Calculated properties

a V atom substituting for Mo in a free-standing 2H-MoS2 monolayer at +2% biaxial strain was studied in dielectric-dependent range-separated hybrid r2SCAN (remark: a charge is only barely stable), where its favoured charge state q for E_F in the middle of the gap equals -1 e, its largest stable q (signed) equals 1 e and its stable charge state, min. equals -1 e. Within dielectric-dependent range-separated hybrid r2SCAN, rhodium atom replacing tungsten in a free-standing 2H-WSe2 monolayer is found to have a favoured charge state q for E_F in the middle of the gap of 0.00 e, a largest stable q (signed) of 1 e and a stable charge state, min. of -1 e.